Computed values

TaCo4Si5 (P4/mmm) was studied in PBEsol, where its ΔHf equals -0.5 eV atom⁻¹.
Cd4Se2STe (P1) (P1 order with 80% unlike pairs) was studied in PET-OMat-S (machine-learned potential), where its GH equals 14.72 GPa, its polycrystalline Young's modulus (Hill) equals 39.67 GPa, its highest zone-center phonon frequency of the computed cell equals 241.7 cm^-1, its E − E(Cm ordering) equals -5.616 meV per atom, its polycrystalline Poisson's ratio ν (Hill average) equals 0.347 and its polycrystalline longitudinal elastic wave velocity vl equals 3.467 km/s.
Within r2SCAN+D3(BJ), CS14 (R-3m) (at 1 GPa) is found to have a harmonic mean of the directional hole effective masses of 2.468 m0.
Within PBEsol, TaAu5 (P4/mmm) is found to have a ΔHf of -0.1 eV atom⁻¹.
A freestanding sheet of SnS2 (+2% biaxial strain in its plane) was studied in PBEsol+D3(BJ), where its total energy per atom referenced to zero strain equals 8.357 meV per atom and its mean in-plane 2D stress (positive = tensile) equals 1.738 N/m.
When unstrained SnSe (orthorhombic, distorted NaCl, Pnma) is measured, the hole mass is 0.15 m_e. α-SnSe (Pnma) (+3.6% shear strain between [100] and [010]) was studied in rev-vdW-DF2, where its harmonic mean of the directional hole effective masses equals 0.253 m0, its optical transition energy (median) equals 2.418 eV, its total energy per atom referenced to zero strain equals 1.235 meV per atom and its shear stress τ equals 0.398 GPa.
Within r²SCAN, AgAlTe2 (Amm2) is found to have a ρ_calc of 5.197 g cm⁻³, an average nearest-neighbor distance of 2.650 Å, a lattice constant a of 8.910 Å, a b of 8.849 Å, a lattice parameter c of 12.65 Å and an average of the 4 shortest interatomic distances from the Te site of 2.728 Å.
Within TASK, Ba2ScFeO6 (Fm-3m) is found to have a maximum spin magnetic moment on a single atom of 2.830 μB.
Within r²SCAN, Pb5Ge2Sn3 (Imm2) (+2% biaxial strain in the (010) plane) is found to have a lattice constant a of 4.715 Å, a b of 4.570 Å, a lattice parameter c of 34.05 Å, a ρ_calc of 6.959 g cm⁻³, an average nearest-neighbor distance of 2.839 Å and a min. Sn–1NN distance of 2.738 Å.
Within r²SCAN, Ni2CuIn (Fm-3m) is found to have a ΔHf of 0.0 eV atom⁻¹.
Within PBEsol+SOC, LuCuCoP2 (I-4m2) (on the lattice of LaCuCoP2) is found to have a density of electronic states g(E) within roughly 0.2 eV on either side of the Fermi level of 0.377 states/eV per atom.
In experiments on KZnF3 (Pm-3m), the density is 4.024 g/cm³ (cubic perovskite, 295 K, X-ray density). perovskite KZnF3 (Pm-3m) was studied in r²SCAN (remark: doubtful), where its ρ_calc equals 4.035 g cm⁻³.
Y6As2SbBi3 (C2/m) (at 1 GPa) was studied in PET-MAD-S 1.6 (machine-learned potential), where its volume per atom equals 28 Å³/atom.
Within PBEsol, CuGa2AsS2 (I-4m2) is found to have a bulk modulus K of 79 GPa.
Within HSE06, Y5ScGa2O2 (Amm2) (+4.5% shear strain between [010] and [100]) is found to have a density of electronic states g(E) within roughly 0.2 eV on either side of the Fermi level of 0.535 states/eV per atom.
Within rMS-RPBEl, Sr2CoO3Cl (P4/nmm) (no spin) (remark: doubtful: it includes the strain energy of another functional's geometry) is found to have a ΔE vs. the FM-initialized calculation of -264.9 meV per Co atom.